We ran PBEsol+SOC on a (0001)-oriented film of CoNi$_{2}$ (approx. thickness: 12 Å, orientation: {111} (parent cubic basis)) and found that its density of states within about 0.2 eV of the Fermi energy is 1.299 states/eV per atom, its maximum site-projected spin moment is 1.704 Bohr magnetons and its magnitude of the largest atomic orbital magnetic moment is 0.074 Bohr magnetons. When the (100) surface of Sr2CoTcO6 in I4/m (8.2 Å film) is calculated with r2SCAN (remark: not the ground state), the magnetic moment per atom is 0.2 μB/atom. When a neutral cobalt-site vacancy (V$_\text{Co}$) in IrCoNiAl$_{3}$ in Amm2 (24-atom cell, chemical potentials of the pure elements) is calculated with BEEF-vdW (remark: doubtful: it includes the strain energy of another functional's geometry), the defect formation energy is 0.8 eV. When Tl$_{2}$ZrBr$_{6}$ in R$\bar{3}$ is calculated with HSE06, the calculated bandgap is 3.6 eV. When Nb3V in Fm-3m is calculated with r2SCAN, the unit-cell parameter a is 6.463 Å, the volumetric mass density is 8.112 g cm⁻³, the mean NN distance is 2.798 Å and the min. internuclear distance is 2.798 Å. We ran r2SCAN on LiFeSn$_{2}$O$_{6}$ (001) in C2/c (film thickness 11.0 Å) (remark: not the ground state) and found that its electron affinity is 5.6 eV. When a nickel atom occupying a chromium lattice site (Ni$_\text{Cr}$) in WCr$_{2}$ in Fd$\bar{3}$m (on 1 of 16 sublattice sites) is calculated with BLYP, the density of states within about 0.4 eV of the Fermi energy is 1.232 states/eV per atom. We ran PBEsol on an iron atom occupying a cobalt lattice site (Fe$_\text{Co}$) (12-fold site) in gamma′-tetracobalt nitride (on 1 of 32 sublattice sites) and found that its density of states within about 0.4 eV of the Fermi energy is 1.173 states/eV per atom, its degree of spin polarisation around E$_{F}$ is -69.95 %, its total spin moment m$_{s}$ of the cell is 50.49 Bohr magnetons and its maximum site-projected spin moment is 3.050 Bohr magnetons. When MgNiO$_{3}$ (0001) in R$\bar{3}$ (film thickness 13.5 Å) is calculated with HSE06, the electron affinity is 5.3 eV. When a neutral germanium-site vacancy (V$_\text{Ge}$) (site 3 of 4) in CoNi$_{3}$Ge$_{4}$ in Pm (32-atom cell, chemical potentials of the pure elements) is calculated with HSE06 (remark: doubtful: it includes the strain energy of another functional's geometry), the defect formation energy is 2.9 eV. When HfNb$_{2}$Si$_{2}$ (101) in P4/mbm (film thickness 10.8 Å) is calculated with WC, the E$_{vac}$ − E$_{F}$ is 3.5 eV. When a gadolinium atom occupying a niobium lattice site (Gd$_\text{Nb}$) in Cr3Si-type Nb$_{3}$Pt (on 1 of 24 sublattice sites) is calculated with HISS, the density of states within about 0.4 eV of the Fermi energy is 0.675 states/eV per atom, the degree of spin polarisation around E$_{F}$ is -5.39 %, the total spin moment m$_{s}$ of the cell is 3.749 Bohr magnetons and the maximum site-projected spin moment is 7.141 Bohr magnetons. When Zr3Ti3Ir2 in R32 is calculated with PBEsol, the density of states within about 0.4 eV of the Fermi energy is 1.269 states/eV per atom and the largest normal-mode wavenumber at the simulation cell's Brillouin-zone center is 284.8 1/cm. When FeIr$_{2}$Rh in Pmm2 is calculated with HSE06 (remark: not the ground state; doubtful: it includes the strain energy of another functional's geometry), the E$_{form}$ is -0.1 eV atom⁻¹. We ran MACE-MPA-0 (machine-learned potential) on Fe$_{5}$PtPd$_{2}$Ni$_{2}$ in P4mm and found that its C$_{44}$ is 104.4 GPa and its VRH Poisson's ratio is 0.308. When Y$_{4}$PdNi (001) in C2/c (film thickness 7.7 Å) is calculated with HSE06, the E$_{vac}$ − E$_{F}$ is 3.1 eV.